DFT results

With r2SCAN+rVV10, we obtain for an In2Zn3Te6(10-17) slab (space group R3) a surface energy of 0.51 J/m2.
Calculations on AlCo6Mn5 (space group Cmmm) with r2SCAN meta-GGA yield a volume of 11.4 Å³/atom.
With r2SCAN meta-GGA, we obtain for an enargite-type copper selenophosphate(110) slab an ionization energy of 4.82 eV.
Calculations on Pr2PbSe4 (space group I-42d) with HSE06 hybrid DFT (remark: 4f levels left out) yield a calculated band gap of 2.28 eV.
Calculations on a GaTi4N2(10-10) slab (space group P63/mmc) with r2SCAN meta-GGA yield a surface energy of 1.94 J/m2.
Calculations on chalcopyrite cadmium germanium arsenide with r2SCAN+rVV10 yield a volume of 24.9 Å³/atom.
Calculations on an In8HgCu7Te16(100) slab (space group I-4) with r2SCAN meta-GGA yield a surface energy of 0.29 J/m2.
Calculations on Ruddlesden–Popper Ti3Sr4O10 with r2SCAN, of the electrons alone, at long wavelengths yield a refractive index of 2.257 and a birefringence of 0.038.
Calculations on Ge on As's site in ZnInAsSe (space group R3m) with the study of a defect (r2SCAN+rVV10, along one configuration coordinate) yield a defect's Huang-Rhys factor of 6.6 and a room-temperature width of the acceptor's emission band of 0.21 eV.
Calculations on the (0001) surface of Zn2Sn3O8 (space group P63mc) with r2SCAN meta-GGA (remark: may be polar) yield a surface energy of 0.57 J/m2.
Calculations on Pd3Ta2S8 (space group Pbam) with r2SCAN+rVV10 yield a shear modulus of 24 GPa and a Young's modulus of 59 GPa.
Calculations on Be2GeSiN4 (space group I-4) with r2SCAN+rVV10 yield a density-of-states mass of the electrons of 0.64 mₑ, a density-of-states mass of the holes of 2.66 mₑ, an electrons' least distance to the next band, among the states near their edge of 0.00 eV, an electron mass in the lightest direction of 0.31 mₑ, an electron mass in the heaviest direction of 0.45 mₑ and a distance from the electrons' edge to the other spin's of 0.00 eV.
Calculations on Ta5K2O9 (space group P4/mmm) with r2SCAN meta-GGA yield a calculated band gap of 0.00 eV.
Measurements on TiO2 (I41/amd) find a band gap of 3.2 eV (anatase, bulk value). Calculations on anatase titanium dioxide with HSE06 hybrid DFT yield a calculated band gap of 3.64 eV.
With r2SCAN, against HSE06's band edges, we obtain for interstitial Sc in YScO3 (space group Ibca) a defect's donor level, below the conduction-band bottom of 1.04 eV, a defect's acceptor level, above the valence-band top of 4.88 eV and a defect's deepest level, from the nearer band edge of 1.61 eV.
With r2SCAN+rVV10, we obtain for CdAgSb (space group F-43m) a formation energy of 0.01 eV/atom.